α-cristobalite SiO2(101) with 4.9 single silanols per nm², etch step (*O)3Si(NH2) + HCl(g) → (*O)2SiCl(NH2) + *OH (HCl breaking the Si-O back bond), 1.63 nm² cell by transition-state theory on RPBE//r2SCAN+rVV10 (remark: r2SCAN+rVV10 missed its lab check on barriers; a higher saddle may lie on the way; a proton is already shared or passed in the adsorbed state) -> log10 of the rate constant in s⁻¹ for passage from the adsorbed state through the TS at 25 °C -22.4, log10 of the rate constant in s⁻¹ for passage from the adsorbed state through the TS at 250 °C -7.3, log10 of the rate constant in s⁻¹ for passage from the adsorbed state through the TS at 600 °C 0.8
amorphous In-Zn-O with In:Zn = 1:3, In atom (bonded to 5 O; to 6 O without the defect; 2.76 Å from the defect) at an O vacancy holding one H (charge -1; as H on metal; the missing O was bonded to 3 In and 1 Zn; nearest metals Zn at 1.8 Å, In at 1.9 Å, Zn at 2.0 Å, In at 2.8 Å and In at 3.7 Å) by LAK on r2SCAN geometries (remark: such values missed their lab check, which had only other elements; a learned potential made the glass; it may ionize in a larger cell; metals trap two of the electrons, and in HSE06 such forms are almost never as stable as charge +1; includes a lasting rearrangement of the glass) -> ¹¹⁵In quadrupolar coupling constant C_Q -250 MHz
polar o-HfO2 with 6.25% of the cations replaced by Li and 4.69% of the O sites left vacant as compensation, 0 GPa, Hf30Li2O61 quasirandom supercell, single configuration, single domain, 1-axis on the long axis, 3-axis on the polarization vector as defined from cubic fluorite by DFT (LDA) (remark: not checked against measurements) -> stiffness tensor element c11 328 GPa, stiffness tensor element c22 387 GPa, stiffness tensor element c33 399 GPa, stiffness tensor element c23 135 GPa, stiffness tensor element c13 112 GPa, stiffness tensor element c12 141 GPa
amorphous Ga-Zn-O with Ga:Zn = 5:1, Ga atom (bonded to 5 O; 3.45 Å from the defect) at an O vacancy with one H 2.1 Å away (charge -1; as H on metal; the missing O was bonded to 3 Ga; the metals nearest to the vacant site are Ga at 1.5 Å, Ga at 1.7 Å, Ga at 2.5 Å, Ga at 3.5 Å and Zn at 3.5 Å) by DFT (r2SCAN) (remark: not checked against measurements; a learned potential made the glass; metals trap two of the electrons; without the cell's charged background, about 0.2 eV higher per unit of positive charge; with the core hole its sign may differ) -> Ga 1s BE shift (initial state only) vs. mean Ga BE of the defect-free film -0.45 eV, initial-state gallium 1s core-electron binding energy minus that of the same atom without the defect -0.25 eV
amorphous Ga-Zn-O with Ga:Zn = 1:5, O atom (bonded to 4 Zn; 3.58 Å from the defect) at interstitial H (charge -1; as a hydroxyl; nearest metals Zn at 2.4 Å, Zn at 2.5 Å, Zn at 2.5 Å, Zn at 2.6 Å and Ga at 2.8 Å) by DFT (r2SCAN) (remark: such values missed their lab check; a learned potential made the glass; metals trap two of the electrons, and in HSE06 such forms are almost never as stable as charge +1; includes a lasting rearrangement of the glass) -> ¹⁷O C_Q -2.29 MHz, quadrupolar asymmetry 0.41
cubic zirconium carbide (Fm-3m), solute Si atoms, rich limits from the elemental reference phases or the onset of spontaneous vacancy formation, neglecting secondary compound phases by RPBE on r2SCAN geometries (remark: the same calculation in r2SCAN missed its lab check) -> Q (V_C mechanism, equilibrium, Zr-rich, from the most stable site) 2.35 eV, activation energy for C-vacancy-mediated diffusion at equilibrium under C-rich conditions, referenced to the most stable site 3.23 eV
α-aluminum oxide, Ru on the Al site (Ru_Al), charge +1, spin 1, about C1 symmetry, nucleus: Al with 6 O at 1.83 to 2.02 Å, 2.85 Å from the atom with the most spin by hybrid DFT (HSE06) -> ²⁷Al nuclear quadrupole coupling constant (NQCC) -2.73 MHz, η_EFG 0.21, atomic spin population (Voronoi partitioning) 0.003 electrons, spin-up minus spin-down s occupation in the atom's PAW sphere 0.002 electrons, p-orbital spin population in the atom's PAW sphere 0.001 electrons
monoclinic hafnia, defect pair of N on the O site and N on the O site (N_O–N_O), on O bonded to 3 Hf at 2.08 Å on average and O bonded to 3 Hf at 2.08 Å on average, magnetization 1 μB per cell at charge +1 and 0 μB per cell at charge 0 by DD-r2SCAN (remark: it has rearranged away from the named sites; one charge is never the lowest (negative U)) -> total mass-weighted distortion ΔQ (+1/0) 4.66 amu^½ Å, max. atomic displacement, +1/0 0.42 Å